Simulation summary

H_ad on the Si-terminated tetragonal WSi2(112) slab already carrying Si adatoms at an areal density of 7.2 nm⁻², surface cell area 1.24 nm² by rev-vdW-DF2 (remark: the surface itself rearranges; an adsorbed state may be short-lived) -> minimum bond length from adsorbed-species hydrogen to surface silicon 1.50 Å